Simulation summary

Task: estimate the DFT-PBEsol result for cesium lithium cadmium telluride (CsLiCdTe2) (I-4m2, tetragonal).
Answer: bulk modulus B_0 20 GPa

Q: What does MACE-MPA-0 (machine-learned potential) give for calcium lanthanum tin oxide (CaLa2SnO6) (R3, rhombohedral)?
A: The bulk modulus B_0 is 98 GPa.

Task: estimate the DFT-PBEsol result for barium silver tin antimonide (BaAgSnSb) (Cmcm, orthorhombic).
Answer: bulk modulus B_0 51 GPa

Task: estimate the PET-MAD-S 1.6 (machine-learned potential) result for Sc2GeSe4 (C2/m, monoclinic).
Answer: bulk modulus B_0 51 GPa

Q: What does DFT-PBEsol give for Sb2AlAs3 (P-3m1, trigonal)?
A: The bulk modulus B_0 is 79 GPa.

Q: What does Stillinger-Weber (force field) give for Cd2Zn5S4Se3 (R3m, rhombohedral)?
A: The bulk modulus B_0 is 74 GPa.

Q: What does DFT (LDA) give for Ag2PtF6 (R-3) (remark: doubtful: it relaxed to a cell whose proportions differ from the given one's by over 8%)?
A: The bulk modulus B_0 is 50 GPa.

Q: What does SevenNet-l3i5 (machine-learned potential) give for Ni3Ag3Sn2 intermetallic (P-6m2, hexagonal)?
A: The bulk modulus B_0 is 110 GPa.

Q: What does DFT-PBEsol give for scandium aluminum silicide (ScAl2Si2) (P-3m1, trigonal)?
A: The bulk modulus B_0 is 86 GPa.

Task: estimate the DFT-PBEsol result for barium lanthanum nickel antimonide (BaLaNi2Sb2) (P-3m1, trigonal).
Answer: bulk modulus B_0 71 GPa

Q: What does PET-OMat-S+D3(BJ) (machine-learned potential) give for gold aluminum sulfide (AuAlS2) (P2/c, monoclinic)?
A: The bulk modulus B_0 is 84 GPa.

Q: What does rVV10 give for Hf3TeSe8 (R-3m, rhombohedral)?
A: The bulk modulus B_0 is 33 GPa.

Task: estimate the PET-OMat-S (machine-learned potential) result for Cr2Pt3 intermetallic (I4/mmm, tetragonal).
Answer: bulk modulus B_0 224 GPa

Task: estimate the DFT-PBEsol result for ordered Rb0.5Cs0.25K0.25AgTe (C2/m, monoclinic).
Answer: bulk modulus B_0 27 GPa

Task: estimate the DFT-HSE06 result for Ca2Ni3 intermetallic (P-3m1, trigonal).
Answer: bulk modulus B_0 42 GPa

Q: What does DFT-HSE06 give for Sc3Ti3Ru2Al4 intermetallic (I4/mmm, tetragonal)?
A: The bulk modulus B_0 is 123 GPa.

Task: estimate the DFT-PBEsol result for Sb4AlNAs4 (I-4, tetragonal).
Answer: bulk modulus B_0 46 GPa

Q: What does PET-MAD-S 1.6 (machine-learned potential) give for RbSbTe2 (R3m, rhombohedral)?
A: The bulk modulus B_0 is 25 GPa.

Q: What does HISS+SOC give for K2CdPbO4 (P2/m)?
A: The bulk modulus B_0 is 92 GPa.

Task: estimate the PET-MAD-S 1.6 (machine-learned potential) result for ordered Hf2Ga0.5Al0.5N (P-6m2, hexagonal).
Answer: bulk modulus B_0 148 GPa

Task: estimate the DFT-PBEsol result for ordered BaGa0.5Al0.5 (R3m, rhombohedral).
Answer: bulk modulus B_0 18 GPa

Q: What does PET-OMat-S (machine-learned potential) give for scandium gallium aluminum nitride (ScGaAlN3) (I4mm, tetragonal)?
A: The bulk modulus B_0 is 210 GPa.

Task: estimate the MACE-MPA-0 (machine-learned potential) result for lutetium scandium tantalum oxide (Lu2Sc4TaO12) (P1, triclinic).
Answer: bulk modulus B_0 156 GPa

Q: What does DFT-PBEsol give for hafnium gold zinc nitride (Hf4AuZnN2) (P-6m2, hexagonal)?
A: The bulk modulus B_0 is 169 GPa.